Simulation summary

aluminum arsenide
functional: r2SCAN+rVV10
density ρ: 3.72 g/cc
signed distance to the hull of all other phases (positive above): -608 meV/atom
E_coh per atom: 4.01 eV atom⁻¹
experimental value: density = 3.76 g/cm³ (zincblende), cohesive energy = 3.78 eV per atom

TaNb2Te6 in C2/m, No. 12
functional: r2SCAN+rVV10
density ρ: 7.85 g/cc
signed distance to the hull of all other phases (positive above): 10 meV/atom
E_coh per atom: 4.60 eV atom⁻¹
density of states at the Fermi level: 0.35 per eV per atom

K3AlO3 in C2/m, No. 12
functional: r²SCAN
density ρ: 2.66 g/cc
signed distance to the hull of all other phases (positive above): -20 meV/atom
E_coh per atom: 4.27 eV atom⁻¹

Ti3InC2 MAX phase
functional: r²SCAN
density ρ: 5.84 g/cc
signed distance to the hull of all other phases (positive above): -16 meV/atom
E_coh per atom: 6.16 eV atom⁻¹
density of states at the Fermi level: 0.28 per eV per atom

MoFeP in Pnma, No. 62
functional: r²SCAN
density ρ: 8.48 g/cc
signed distance to the hull of all other phases (positive above): 16 meV/atom
E_coh per atom: 5.02 eV atom⁻¹
density of states at the Fermi level: 0.37 per eV per atom

ZrSiO4 in I41/amd
functional: r²SCAN
density ρ: 4.63 g/cc
signed distance to the hull of all other phases (positive above): -40 meV/atom
E_coh per atom: 7.04 eV atom⁻¹
experimental value: density = 4.56 g/cm³ (zircon)

Ca5Hg3 in I4/mcm, No. 140
functional: r²SCAN
density ρ: 5.43 g/cc
signed distance to the hull of all other phases (positive above): 8 meV/atom
E_coh per atom: 1.96 eV atom⁻¹
density of states at the Fermi level: 0.80 per eV per atom

YMnSi in P4/nmm, No. 129
functional: r²SCAN
density ρ: 4.93 g/cc
signed distance to the hull of all other phases (positive above): -15 meV/atom
E_coh per atom: 4.68 eV atom⁻¹
density of states at the Fermi level: 0.38 per eV per atom

HgCd2O3 in C2/m, No. 12
functional: r²SCAN
density ρ: 8.89 g/cc
signed distance to the hull of all other phases (positive above): 6 meV/atom
E_coh per atom: 2.84 eV atom⁻¹

Zn3BeSe4 in P-43m, No. 215
functional: r²SCAN
density ρ: 5.09 g/cc
signed distance to the hull of all other phases (positive above): 17 meV/atom
E_coh per atom: 3.15 eV atom⁻¹

titanium aluminum carbide 312 in P63/mmc, No. 194
functional: r2SCAN+rVV10
density ρ: 4.28 g/cc
signed distance to the hull of all other phases (positive above): -9 meV/atom
E_coh per atom: 6.55 eV atom⁻¹
density of states at the Fermi level: 0.28 per eV per atom
experimental value: density = 4.2 g/cm³ (312 MAX phase)

copper germanium telluride in Imm2, No. 44
functional: r2SCAN+rVV10
density ρ: 6.11 g/cc
signed distance to the hull of all other phases (positive above): 15 meV/atom
E_coh per atom: 3.40 eV atom⁻¹
density of states at the Fermi level: 0.15 per eV per atom
experimental value: Cu2GeTe3 (phase not stated): density = 5.92 g/cm³